First-principles data

GGA-PBEsol predicts that ScBi2FeO6 (R3) (+2% biaxial strain parallel to (0001)) has a V/N of 13 Å³ per atom.
rSCAN gives B2NP (P-6m2) (at 4.5 GPa) an effective mass of electrons of 0.11 m_e.
r2SCAN meta-GGA gives HfSn3Se8 (I-42m) a DOS within ~0.4 eV of EF of 0.186 states/eV per atom.
PW91 predicts that ordered Ge1.5Si1.5N4 (R3) (remark: doubtful) has a directionally averaged hole effective mass (harmonic mean) of 1.340 m_e.